{"compound": "bare Cu(111) substrate", "system": "ordered monolayer of the thiol C11H22S (R-SH → RS* + ½ H2, R = undec-10-enyl), packing density 4.55 molecules/nm², 1 per supercell", "method": "rev-vdW-DF2", "remark": "this kind of calculation missed its lab check; without the metal adatoms that real thiolates bind", "monolayer thickness (from the uncoated surface's top atom to the molecules', not counting H) [Å]": 13.2}
{"compound": "pristine α-Al2O3(0001)", "system": "ordered monolayer of the thiol C11H24OS (R-SH → RS* + H*, R = 11-hydroxyundecyl, H* on a surface anion), packing density 2.56 molecules/nm², 1 per supercell", "method": "rev-vdW-DF2", "remark": "this kind of calculation missed its lab check", "monolayer thickness (from the uncoated surface's top atom to the molecules', not counting H) [Å]": 8.2}